First-principles data

Crystal, System, Method, Zr-O Wiberg bond order (bond to the leaving group), Intrinsic atomic orbital charge on the central Zr [e], Intrinsic atomic orbital charge on the leaving O [e]
second intermediate in the aqueous cleavage of the Zr-O bond of ZrF3-OSi(OH)3 (a cluster model of a silicate of Zr) by HF2⁻, "3 further explicit waters, etchant at 1 mol/L, a path on which the metal first binds the new group; at this point: with the bond whole and a new group other than water on the metal", ωB97M-V/SMD//B3LYP-D4, 0.65, 1.84, -0.99